compound, space group, case, theory, result, measured
ScRh2Sn2, P-3m1, -, r2SCAN, net magnetization 0.0 μB/atom, -
SmPt6In, P4/mmm, -, r2SCAN, enthalpy of formation -0.7 eV/atom, -
LiVO(PO4), Pnma, -, r2SCAN, volume 10 Å3/atom, -
K3U4O12, P4mm, -, r²SCAN+U, enthalpy of formation -3.2 eV/atom, -
Rb2TlLuBr6, Fm-3m, -, HSE06, computed energy gap 4.4 eV, -
AlSbSe2S, Pnma, -, HSE06, computed minimum direct band gap 2.06 eV, -
BaPd2Ga, Pmmn, -, r²SCAN+rVV10, volume 23 Å3/atom, -
MoOs2B (20-21), P-6m2, -, r2SCAN, surface energy σ 3.2 J/m2, -
Li2LuYTe4, P-3m1, -, r²SCAN+rVV10, density 5.90 g cm⁻³; formation energy ΔEcp relative to the most competing phases 1 meV/atom; energy of cohesion 4.27 eV/atom, -
Cs2NiAs2, Pnma, -, r2SCAN, net magnetization 0.0 μB/atom, -
Be2Al2O5, Cmc21, -, r2SCAN, net magnetization 0.0 μB/atom, -
LaCoO3, P-1, -, r2SCAN, magnetisation μ0M 0.41 T; E(lowest non-FM order) − E(FM) 17 meV per magnetic atom, "LaCoO3 (perovskite, pseudocubic): saturation moment per atom 0.7 μB (10 K, per Co, at 25 kOe in plane; epitaxial film, tensile-strained on SrTiO3/Si(100), SQUID magnetometry)"
LiFePdF6, R3, -, r²SCAN+U, enthalpy of formation -2.3 eV/atom, -
WTeS, P63mc, -, HSE06, computed minimum direct band gap 1.94 eV, -
Nb2CS2, P-3m1, -, PBE, density 4.90 g cm⁻³; formation energy ΔEcp relative to the most competing phases 12 meV/atom; energy of cohesion 6.50 eV/atom; electronic DOS g(EF) 0.29 per eV per atom, -
LuIrGe, Pnma, "wavelength: 633, thickness: 10", r2SCAN, minimum plasma energy over polarizations 1.99 eV; power reflection coefficient at 633 nm 43 %; negative of the ratio of the real to the imaginary part of the permittivity at 633 nm 0.00; CIELAB L* 71; a* (CIE 1976 L*a*b*) 0.00; CIE 1976 colour parameter b* 0.00, -
CsRb3Cl4, R-3m, -, r²SCAN+rVV10, density 3.59 g cm⁻³; formation energy ΔEcp relative to the most competing phases 8 meV/atom; energy of cohesion 3.35 eV/atom, -
LaTiO3, R-3c, -, r2SCAN, E(lowest non-FM order) − E(FM) 7 meV per magnetic atom, -
Si5As3H, P-3m1, -, r²SCAN+rVV10, density 3.18 g cm⁻³; formation energy ΔEcp relative to the most competing phases 36 meV/atom; energy of cohesion 4.00 eV/atom, -
Sr3Lu2O2F8, I4/mmm, -, r2SCAN, net magnetization 0.0 μB/atom, -
NaMnV2S6, C2/m, -, r2SCAN, enthalpy of formation -1.1 eV/atom, -
IrAl2, I4/mmm, -, r2SCAN, net magnetization 0.0 μB/atom, -
K4CuO4, P-1, -, r2SCAN, computed minimum direct band gap 0.83 eV, -
Ca2TiO4, P21/c, -, r²SCANh, computed energy gap 5.7 eV, -